We ran r²SCAN on MnNiSn (space group F-43m) and found that its calculated electronic band gap E_g with SOC included is 0.00 eV.
When Cu10Co4MnSn5S20 (space group I-4) is calculated with HSE, the calculated electronic band gap E_g with SOC included is 1.64 eV.
We ran r²SCAN on FeRh6Pt2 (space group P42/mnm) and found that its calculated electronic band gap E_g with SOC included is 0.00 eV.
We ran r2SCAN+U on Ba2NiIr3O12 (space group C2/m) and found that its calculated electronic band gap E_g with SOC included is 0.00 eV.
We ran r²SCAN on Nb5SnB2 (space group I4/mcm) and found that its calculated electronic band gap E_g with SOC included is 0.00 eV.
When GeSb3Se6 (space group R3) is calculated with r2SCAN+rVV10, the calculated electronic band gap E_g with SOC included is 0.00 eV.
When Tl4HgPu3O12 (space group Im-3m) is calculated with r²SCAN, the calculated electronic band gap E_g with SOC included is 0.00 eV.
When Sr2CaPt4Ga3 (space group P-4m2) is calculated with r²SCAN, the calculated electronic band gap E_g with SOC included is 0.00 eV.
When LaMg5Pt2 (space group Immm) is calculated with r²SCAN, the calculated electronic band gap E_g with SOC included is 0.00 eV.
When LaSbP2 (space group Cm) is calculated with HSE, the calculated electronic band gap E_g with SOC included is 0.00 eV.
When MgPtTe (space group F-43m) is calculated with HSE, the calculated electronic band gap E_g with SOC included is 0.00 eV.
We ran HSE on YScCu2Sn2 (space group P3m1) and found that its calculated electronic band gap E_g with SOC included is 0.00 eV.
When ScHfFeRu (space group P4mm) is calculated with r²SCAN, the calculated electronic band gap E_g with SOC included is 0.00 eV.
We ran r²SCAN on CaNiSn2 (space group Cmcm) and found that its calculated electronic band gap E_g with SOC included is 0.00 eV.
When Na2Ta3S8 (space group C2/m) is calculated with r²SCAN, the calculated electronic band gap E_g with SOC included is 0.00 eV.
When Co2Te5 (space group C2/c) is calculated with r²SCAN, the calculated electronic band gap E_g with SOC included is 0.00 eV.
We ran HSE on CoPtN (space group R-3m) and found that its calculated electronic band gap E_g with SOC included is 0.00 eV.
When VCo2Pt8 (space group C2/m) is calculated with r²SCAN, the calculated electronic band gap E_g with SOC included is 0.00 eV.
When UNpMnFe (space group F-43m) is calculated with r²SCAN, the calculated electronic band gap E_g with SOC included is 0.00 eV.
When Ba6PS2I3 (space group C2/m) is calculated with r2SCAN+rVV10, the calculated electronic band gap E_g with SOC included is 0.00 eV.
When Mn2Cu3Sb4 (space group P63/mmc) is calculated with r²SCAN, the calculated electronic band gap E_g with SOC included is 0.00 eV.
When Ba3Mg2Bi2Sb2 (space group C2/m) is calculated with HSE, the calculated electronic band gap E_g with SOC included is 0.00 eV.
When SnNbTe2 (space group P-6m2) is calculated with r2SCAN+rVV10, the calculated electronic band gap E_g with SOC included is 0.00 eV.
We ran r²SCAN on Ti5TaAl4 (space group P4/mmm) and found that its calculated electronic band gap E_g with SOC included is 0.00 eV.
When Yb2W2C3 (space group C2/m) is calculated with r²SCAN, the calculated electronic band gap E_g with SOC included is 0.00 eV.
When TaAgAu4 (space group P4/mmm) is calculated with r²SCAN, the calculated electronic band gap E_g with SOC included is 0.00 eV.
When NiInSb (space group F-43m) is calculated with HSE, the calculated electronic band gap E_g with SOC included is 0.00 eV.
We ran r2SCAN+rVV10 on BaCuBiP (space group P4/nmm) and found that its calculated electronic band gap E_g with SOC included is 0.00 eV.
We ran r²SCAN on Ni7GaBi2As2 (space group I4/mmm) and found that its calculated electronic band gap E_g with SOC included is 0.00 eV.
We ran r²SCAN on La2CuAu (space group P21/m) and found that its calculated electronic band gap E_g with SOC included is 0.00 eV.
We ran r2SCAN+rVV10 on BaAgAmS3 (space group C2/m) and found that its calculated electronic band gap E_g with SOC included is 0.00 eV.
We ran HSE on LaNi2SnSb (space group P4/nmm) and found that its calculated electronic band gap E_g with SOC included is 0.00 eV.